Calculated properties

formula & space group & system & functional & remark & ΔE$_f$ [eV] \\
\hline
Pd$_3$AgCu$_2$ & #123 & neutral Pd vacancy (VPd) (8-fold site), 24-atom cell, from the pure elements & PBEsol & - & 1.35 \\
ordered Hf$_{0.6}$Ti$_{0.4}$C & #71 & neutral Hf vacancy (VHf) (site 2 of 2), 30-atom cell, from the pure elements & PET-OMAD-S (machine-learned potential) & - & 9.68 \\
RuPtNi$_2$Si$_8$ & #2 & neutral Ni-on-Si antisite (NiSi) (next to 3 Ni, 1 Ru and 6 Si), 36-atom cell, from the pure elements & r2SCAN & - & -0.02 \\
Co$_2$PtNi$_2$Al$_5$ & #99 & neutral Al vacancy (VAl) (next to 4 Co and 4 Ni), 40-atom cell, from the pure elements & PBEsol & doubtful & 3.02 \\
Sb4SSe3Te2 & Cm & neutral Sb vacancy (site 3 of 4), 30-atom cell, from the pure elements & HSE06+D3(BJ) & doubtful: it includes the strain energy of another functional's geometry & 2.29 \\
BaGa$_4$O$_7$ & #15 & neutral O vacancy (VO) (site 4 of 4), 24-atom cell, from the pure elements & HSE06 & - & 4.81 \\
Ag$_3$MnP$_2$O$_8$ & #2 & neutral Ag vacancy (VAg) (5-fold site), 42-atom cell, from the pure elements & r2SCAN+rVV10 & doubtful: it includes the strain energy of another functional's geometry & 0.86 \\
Cs$_4$Ag$_2$PBi & #38 & neutral Bi self-interstitial ($\mathrm{Bi_{i}}$), 32-atom cell, from the pure elements & SOGGA & doubtful: it includes the strain energy of another functional's geometry & 0.68 \\
Au$_5$AgGa$_2$ & #140 & neutral Au vacancy (VAu) (6-fold site), 32-atom cell, from the pure elements & PBEsol & - & 0.22 \\
hexagonal RhB & - & neutral Rh-on-B antisite (RhB), 32-atom cell, B-rich & PBEsol & - & 5.10 \\
Sn2AsTe & P-3m1 & neutral Sn-on-As antisite (site 1 of 2), 36-atom cell, from the pure elements & BEEF-vdW & doubtful: it includes the strain energy of another functional's geometry & 0.39 \\
Ba2La2CoTe2O12 & R-3 & neutral F interstitial, 38-atom cell, from the pure elements & PBEsol & - & -0.20 \\
In$_7$GaSe$_5$S$_3$ & #156 & neutral S vacancy (VS) (site 3 of 3), 48-atom cell, from the pure elements & r2SCAN+D3(BJ) & - & 2.87 \\
In$_6$ReO$_{12}$ & #148 & neutral Cu at an interstitial site ($\mathrm{Cu_{i}}$), 38-atom cell, from the pure elements & PBEsol & - & 2.59 \\
Nb$_6$Mn$_5$Ru & #71 & neutral Nb vacancy (VNb) (next to 7 Mn, 6 Nb and 1 Ru), 24-atom cell, from the pure elements & HSE06 & doubtful: it includes the strain energy of another functional's geometry & 4.37 \\
Ca$_2$PdAu$_3$In$_2$ & #156 & neutral Au vacancy (VAu) (next to 3 Au, 4 Ca, 3 In and 1 Pd), 32-atom cell, from the pure elements & r2SCAN+SOC & doubtful: it includes the strain energy of another functional's geometry & 1.06 \\
Ni3InSnSe2 & R-3m & neutral Sn-on-Ni antisite, 28-atom cell, from the pure elements & PET-OMat-S (machine-learned potential) & - & 2.30 \\
RhCoAl$_2$ & #225 & neutral Rh-on-Al antisite (RhAl), 32-atom cell, from the pure elements & MACE-MPA-0 (machine-learned potential) & - & 2.36 \\
Nb$_4$ZnAlC$_2$ & #187 & neutral Zn-on-C antisite (ZnC), 32-atom cell, from the pure elements & PET-OMAD-S (machine-learned potential) & - & 5.30 \\
BaTiO3 & C2/m & neutral O vacancy (site 3 of 3), 30-atom cell, from the pure elements & PBEsol & - & 5.63 \\
CaYSe$_2$F & #129 & neutral Se vacancy (VSe) (next to 1 Y), 30-atom cell, from the pure elements & PBEsol & - & 2.05 \\
SnGeBi$_2$Te$_5$ & #160 & neutral Ge-on-Sn antisite (GeSn), 36-atom cell, from the pure elements & rev-vdW-DF2 & doubtful: it includes the strain energy of another functional's geometry & 0.34 \\
Pd$_3$Au & #139 & neutral Au-on-Pd antisite (AuPd) (site 1 of 2), 32-atom cell, Au-rich & PET-MAD-S 1.6 (machine-learned potential) & - & -0.12 \\
CaSb$_3$ & #12 & neutral O at an interstitial site ($\mathrm{O_{i}}$), 32-atom cell, Sb-rich & MACE-MPA-0 (machine-learned potential) & - & -2.56 \\
RhPd$_3$Te$_6$ & #146 & neutral Te vacancy (VTe) (site 1 of 2), 30-atom cell, from the pure elements & PBEsol & - & 1.53 \\
ScPd$_5$In$_2$ & #139 & neutral In-on-Sc antisite (InSc), 32-atom cell, from the pure elements & PBEsol & - & 1.53 \\
AgF3 & Im-3 & neutral Cu interstitial, 32-atom cell, F-rich & PBEsol & - & -2.51 \\
Hf$_3$Zr$_2$S$_9$Se & #156 & neutral Zr vacancy (VZr) (site 1 of 2), 45-atom cell, from the pure elements & rVV10 & - & 7.04 \\
Ba3AuGa & Fmmm & neutral Ga vacancy, 30-atom cell, from the pure elements & HSE06 & doubtful: it includes the strain energy of another functional's geometry & 1.75 \\
YPd$_3$Au$_4$ & #12 & neutral Y-on-Pd antisite (YPd) (next to 8 Au and 4 Pd), 32-atom cell, from the pure elements & PBEsol & - & -2.46 \\
Ba$_2$SnBi$_2$ & #127 & neutral H at an interstitial site ($\mathrm{H_{i}}$), 30-atom cell, from the pure elements & r2SCAN+SOC & doubtful: it includes the strain energy of another functional's geometry & 0.38 \\
YIn$_3$Te$_4$ & #166 & neutral Te vacancy (VTe) (next to 3 In and 3 Y), 32-atom cell, from the pure elements & MACE-MPA-0 (machine-learned potential) & - & 2.38 \\